Calculated properties

formula & system & theory & remark & result \\
\hline
Ge-Si bond oxidation in an aqueous medium with HO$_{2}$⁻ as the oxidant (SiGe represented by a Ge(SiH$_{3}$)(OH)$_{2}$-SiH$_{3}$ cluster) & reactants plus 2 explicit H2O, etchant conc. 1 M, multistep oxidative route & ωB97M-V/SMD//B3LYP-D4 & this method missed its lab check; the change with temperature is unreliable; ωB97M-V's barriers for Ge and SiGe are far above those from measured etch rates & Gibbs energy barrier at 80 °C (largest rise from the reactants or any minimum reached first, even off the path) 58.1 kJ/mol; log10 of the Eyring rate per bond in s⁻¹ (80 °C, 1 mol/L of etchant) 4.3 \\
aqueous-phase hydrolysis of the Si-Ge linkage by water in the SiH$_{2}$(GeH$_{3}$)-GeH$_{3}$ cluster representing SiGe & no additional explicit waters, 1 M etchant, direct pathway without adduct formation & ωB97M-V/SMD//B3LYP-D4 & this method missed its lab check; the change with temperature is unreliable; ωB97M-V's barriers for Ge and SiGe are far above those from measured etch rates & Gibbs energy barrier at 80 °C (largest rise from the reactants or any minimum reached first) 165.9 kJ/mol; log10 of the Eyring rate per bond in s⁻¹ (80 °C, in pure water) -11.7; Gibbs energy barrier at 160 °C (largest rise from the reactants or any minimum reached first) 172.8 kJ/mol; log10 of the Eyring rate per bond in s⁻¹ (160 °C, in pure water) -7.9 \\
reaction of Sc(OH)$_{2}$(H$_{2}$O)–OSc(OH)$_{2}$(H$_{2}$O) (model compound for Sc$_{2}$O$_{3}$) with HF and the H$_{3}$O⁺ ion that cleaves the Sc–O linkage in water & extra explicit H2O: 3, etchant: 1 mol/L, preassociated, pathway: metal binds incoming ligand first & ωB97M-V/SMD//B3LYP-D4 & this method missed its lab check; the change with temperature is unreliable; the metal has fewer neighbors than in many solids, so may react far more easily than its film; the metal may hold too few waters; ωB97M-V's barriers on metals are below measured ones; forms with a further bridge, which can be much lower, were left out & Gibbs energy barrier at 80 °C (largest rise from the reactants or any minimum reached first) 46.3 kJ/mol; log10 of the Eyring rate per bond in s⁻¹ (80 °C, 1 mol/L of preassociated etchant) 6.0 \\
the aqueous cleavage of the Ge-O bond of Ge(OH)3-OGe(OH)3 (a cluster model of GeO2) by HF & 4 further explicit waters, etchant at 1 mol/L, associative path & ωB97M-V/SMD//B3LYP-D4 & this method missed its lab check; the change with temperature is unreliable & Gibbs energy barrier at 80 °C (largest rise from the reactants or any minimum reached first, even off the path) 46.5 kJ/mol; log10 of the Eyring rate per bond in s⁻¹ (80 °C, 1 mol/L of etchant) 6.0 \\
aqueous oxidation of the Si-H bond of Si(SiH$_{3}$)F$_{2}$-H (a cluster model of silicon) by peracetic acid with HF & +3 explicit H2O, [preassociated etchant] = 1 M, stepwise oxidation & ωB97M-V/SMD//B3LYP-D4 & this method missed its lab check; the change with temperature is unreliable & Gibbs energy barrier at 80 °C (largest rise from the reactants or any minimum reached first) 87.7 kJ/mol; log10 of the Eyring rate per bond in s⁻¹ (80 °C, 1 mol/L of preassociated etchant) -0.1 \\
aqueous In(OH)$_{2}$(H$_{2}$O)-OIn(OH)$_{2}$(H$_{2}$O) + H$_{2}$O$_{2}$ reaction (In–O cleaved, etchant O–O bond preserved, In$_{2}$O$_{3}$ cluster model) & extra explicit waters: 3, etchant: 1 M, path: new group binds to the metal first & ωB97M-V/SMD//B3LYP-D4 & this method missed its lab check; the change with temperature is unreliable; the metal has fewer neighbors than in many solids, so may react far more easily than its film; the metal may hold too few waters; ωB97M-V's barriers on metals are below measured ones; forms with a further bridge, which can be much lower, were left out & Gibbs energy barrier at 80 °C (largest rise from the reactants or any minimum reached first) 39.6 kJ/mol; log10 of the Eyring rate per bond in s⁻¹ (80 °C, 1 mol/L of etchant) 7.0 \\
aqueous cleavage of the Ga-O bond of Ga(OH)2(H2O)-OSn(OH)3 (a cluster model of an oxide of In, Ga, Zn or Sn, such as IGZO or ITO) by HF with H3O⁺ & extra explicit H2O: 3, etchant: 1 mol/L, preassociated, pathway: metal binds incoming ligand first & ωB97M-V/SMD//B3LYP-D4 & this method missed its lab check; the change with temperature is unreliable; the metal has fewer neighbors than in many solids, so may react far more easily than its film; the metal may hold too few waters; ωB97M-V's barriers on metals are below measured ones; forms with a further bridge, which can be much lower, were left out & Gibbs energy barrier at 80 °C (largest rise from the reactants or any minimum reached first) 55.2 kJ/mol; log10 of the Eyring rate per bond in s⁻¹ (80 °C, 1 mol/L of preassociated etchant) 4.7 \\
aqueous oxidation of the Si-H bond of Si(OSiH3)(SiH3)2-H (a cluster model of silicon's native oxide) by peracetic acid with HF & +3 explicit H2O, [preassociated etchant] = 1 M, stepwise oxidation & ωB97M-V/SMD//B3LYP-D4 & this method missed its lab check; the change with temperature is unreliable & Gibbs energy barrier at 80 °C (largest rise from the reactants or any minimum reached first) 121.1 kJ/mol; log10 of the Eyring rate per bond in s⁻¹ (80 °C, 1 mol/L of preassociated etchant) -5.1 \\
cleavage of the Si–O bond by aqueous HF$_{2}$⁻ in the Si(OSiH$_{3}$)F$_{2}$-OSiH$_{3}$ cluster model of SiO$_{2}$ & +1 explicit H2O, [etchant] = 1 M, associative route & ωB97M-V/SMD//B3LYP-D4 & this method missed its lab check; the change with temperature is unreliable; with so few waters the barrier may be far off & Gibbs energy barrier at 80 °C (largest rise from the reactants or any minimum reached first) 47.2 kJ/mol; log10 of the Eyring rate per bond in s⁻¹ (80 °C, 1 mol/L of etchant) 5.9 \\
breaking of the In-As bond in a cluster model of InAs, In(OH)$_{2}$(H$_{2}$O)-AsH$_{2}$, on reaction with HF in the aqueous phase & extra explicit waters: 2, etchant: 1 M, path: new group binds to the metal first & ωB97M-V/SMD//B3LYP-D4 & this method missed its lab check; the change with temperature is unreliable; the metal has fewer neighbors than in many solids, so may react far more easily than its film; the metal may hold too few waters; ωB97M-V's barriers on metals are below measured ones & Gibbs energy barrier at 80 °C (largest rise from the reactants or any minimum reached first) 103.5 kJ/mol; log10 of the Eyring rate per bond in s⁻¹ (80 °C, 1 mol/L of etchant) -2.4 \\
Ge-Ge bond scission of the native-oxide-covered Ge model cluster Ge(OGeH$_{3}$)$_{2}$(GeH$_{3}$)-GeH$_{3}$ by OH⁻ in water & extra explicit waters: 3, etchant: 1 M, mechanism: associative & ωB97M-V/SMD//B3LYP-D4 & this method missed its lab check; the change with temperature is unreliable; ωB97M-V's barriers for Ge and SiGe are far above those from measured etch rates & Gibbs energy barrier at 80 °C (largest rise from the reactants or any minimum reached first) 83.3 kJ/mol; log10 of the Eyring rate per bond in s⁻¹ (80 °C, 1 mol/L of etchant) 0.5 \\
breaking of the Si-O bond in a cluster model of SiO$_{2}$, SiF$_{3}$-OSiH$_{3}$, on reaction with HF in the aqueous phase & extra explicit waters: 2, etchant: 1 M, mechanism: associative & ωB97M-V/SMD//B3LYP-D4 & this method missed its lab check; the change with temperature is unreliable & Gibbs energy barrier at 80 °C (largest rise from the reactants or any minimum reached first) 53.4 kJ/mol; log10 of the Eyring rate per bond in s⁻¹ (80 °C, 1 mol/L of etchant) 5.0 \\